Within DFT-PBE, CdZnTe₂ (No. 160) (uniaxial strain ∥ [112̄0]: +1%) is found to have an a of 4.517 Å, a unit cell dimension c of 22.23 Å, a ρ of 5.456 g/cm³, a mean nearest-neighbour distance of 2.726 Å, a min. Te–1NN distance of 2.674 Å and a maximum distance from Te to its first-shell neighbors of 2.854 Å.
Within DFT-PBE, CPb3 (P-4m2) (+3% biaxial strain in the (001) plane, other dimensions held) (remark: doubtful) is found to have a strain energy of 12.60 meV per atom.